When a Mn atom occupying a Si lattice site (next to 2 Ge and 2 Sn) in Sn3Ge3Si2 [Pmm2, orthorhombic] (1 in 8) is calculated with hybrid DFT (HSE06) (remark: doubtful: it includes the strain energy of another functional's geometry), the substitutional energy is 1.1 eV.
When Ba2Pt3PdZn4 [P-4m2, tetragonal] is calculated with DFT (r2SCAN), the lattice parameter a is 4.454 Å and the c-axis length is 10.43 Å.
We ran r²SCAN+SOC on the (111) surface plane of Fr2TaCl6 [Fm-3m, cubic] (6.0 Å film) and found that its calculated VBM–CBM gap is 0.0 eV.
We ran HISS on the (10-10) surface of HfNiAuAl [P-3m1] (3.7 Å film) (remark: doubtful: it includes the strain energy of another functional's geometry) and found that its surface energy γ is 2.3 J m-2.
We ran DFT (r2SCAN) on Cs2AgAuBr3Cl3 [Fmm2, orthorhombic] and found that its hole effective mass (harmonic mean over directions) is 0.322 m0 and its energy relative to the composition-weighted average of Cs2AgAuCl6 and Cs2AgAuBr6 in their I4/mmm forms is 3.819 meV atom⁻¹.
When a (010)-cut slab of GaAl2N3 (about 14 Å thick ({110} on the underlying cubic axes), with B for the outermost Al) is calculated with HSEsol, the calculated VBM–CBM gap is 3.1 eV.
We ran r²SCAN+SOC on an In atom occupying a Sn lattice site in Ag6SnSb [P4/mmm, tetragonal] (1 in 4) and found that its N(E) within ~0.4 eV of E_F is 0.282 states/eV per atom.
When the (010) surface plane of InAl2NAs2 [Cm, monoclinic] (3.7 Å film) is calculated with hybrid DFT (HSE06), the calculated VBM–CBM gap is 2.5 eV.
When the (100) surface plane of SrMg2Ag4 [I4/mmm, tetragonal] (10.7 Å film) is calculated with DFT (PBEsol) (remark: doubtful), the N(E) within ~0.2 eV of E_F is 0.446 states/eV per atom.
We ran r²SCAN+D3(BJ)-ATM on the (110) surface of Zn2ZrGe2 [Cmcm] (11.2 Å film) and found that its surface energy γ is 1.5 J m-2.
When the (100) surface plane of Ni5Ge [C2/m, monoclinic] (7.4 Å film) is calculated with DFT (PBEsol), the N(E) within ~0.2 eV of E_F is 1.391 states/eV per atom, the near-E_F spin polarization is -47.86 % and the highest spin magnetic moment among all atomic sites is 0.387 μB.
We ran r²SCAN+D3(BJ) on Y2Au [Pnma, orthorhombic] and found that its N(E) within ~0.4 eV of E_F is 0.789 states/eV per atom.
When a neutral native Hg interstitial in Tl2HgSe2 [P21/c, monoclinic] (30-atom cell, from the pure elements) is calculated with DFT (r2SCAN), the formation energy is 1.0 eV.
We ran DD-r²SCANH on InAl7N8 [Cm, monoclinic] and found that its calculated largest E_g near the Fermi energy is 5.452 eV and its calculated HOMO-LUMO energy gap ΔE_HL is 5.452 eV.
We ran hybrid DFT (HSE06) on a Zn atom occupying an Ir lattice site in A15 Cr3Ir (1 in 8) and found that its substitutional energy is 0.7 eV.
We ran DFT (LDA) on the (010) surface plane of Sc4SbBi3 [P2/c, monoclinic] (8.3 Å film) and found that its vacuum work function is 4.3 eV.
We ran SOGGA on a neutral native Zr interstitial in YZrZn [Cmcm, orthorhombic] (36-atom cell, from the pure elements) (remark: doubtful: it includes the strain energy of another functional's geometry) and found that its formation energy is 2.2 eV.
When Ta4CN [C2/m, monoclinic] is calculated with MACE-MPA-0 (machine-learned potential), the volume per atom is 14 Å3/atom.
When Ir5Al6 [Immm, orthorhombic] is calculated with SevenNet-0 (machine-learned potential), the lowest q = 0 optical phonon frequency ν_opt (minus sign if imaginary) is 52.28 1/cm.
We ran hybrid DFT (HSE06) on a neutral In-on-Sr antisite (13-fold site) in Sr6AgIn [C2/m] (32-atom cell) and found that its N(E) within ~0.4 eV of E_F is 0.784 states/eV per atom.
We ran hybrid DFT (HSE06) on an Au atom occupying a Rh lattice site in YRhPdIn [F-43m, cubic] (1 in 8) and found that its substitutional energy is 0.4 eV.
We ran DFT (r2SCAN) on the (110) surface plane of CaInClBr2 [Cmcm, orthorhombic] (12.2 Å film) and found that its surface energy γ is 0.3 J m-2.
When a Sn atom occupying an As lattice site (next to 2 Hf and 4 La) in La4HfAs5 [I4, tetragonal] (1 in 15) is calculated with vdW-DF-C09, the N(E) within ~0.4 eV of E_F is 0.248 states/eV per atom.
When the (110) surface plane of AgCuSn [F-43m, cubic] (6.4 Å film) is calculated with HSE12s (remark: doubtful), the N(E) within ~0.2 eV of E_F is 0.388 states/eV per atom.
We ran hybrid DFT (HSE06) on the (110) surface of Zr3Pd2Al [P4/mmm] (8.5 Å film) and found that its vacuum work function is 3.8 eV.
We ran TPSSh on a W atom occupying a Zr lattice site in tetragonal ZrO2 (1 in 8) and found that its calculated largest E_g near the Fermi energy is 2.655 eV, its calculated HOMO-LUMO energy gap ΔE_HL is 1.866 eV, its total spin moment m_s of the cell is 2 μB and its highest spin magnetic moment among all atomic sites is 1.532 μB. Experimentally, undoped ZrO2 (tetragonal, P42/nmc) has a band gap of 5.8 eV.
We ran DFT (PBEsol) on the (001) surface of Ti2Pt3 [Cmcm] (9.2 Å film) and found that its surface energy γ is 1.8 J m-2.
We ran hybrid DFT (HSE06) on an atomically thin sheet of ZnIn2S4 (remark: doubtful) and found that its ionization potential is 4.3 eV.
We ran DFT (PBEsol) on a Pt atom occupying a Li lattice site in Cs2LiPO4 [Cmc21, orthorhombic] (1 in 4) and found that its substitutional energy is 5.9 eV.
We ran r²SCAN+D3(BJ) on a neutral Hf-site vacancy (site 3 of 3) in Hf3Sn2Se5Te5 [P1, triclinic] (30-atom cell) (remark: doubtful: the cell, or its vacuum, may be too small for this result) and found that its N(E) within ~0.4 eV of E_F is 0.320 states/eV per atom.
We ran r²SCAN-L on BaCa2LaNi [P4/mmm, tetragonal] and found that its N(E) within ~0.4 eV of E_F is 0.959 states/eV per atom.
When a neutral Si-site vacancy (site 1 of 3) in Hf3Co2Ni4Si6 [C2/m, monoclinic] (45-atom cell) is calculated with r²SCAN+rVV10, the N(E) within ~0.4 eV of E_F is 0.443 states/eV per atom, the near-E_F spin polarization is -3.56 %, the total spin moment m_s of the cell is 8.81 μB and the highest spin magnetic moment among all atomic sites is 1.071 μB.